First-principles data

CaCuGe2O6 (P21/c), at 600 K by DFT-r2SCAN -> cubic forces at classical thermal displacements percent of harmonic 22, four phonon percent of heat carrying phonons scattering 16, tunnelling percent of conductivity 39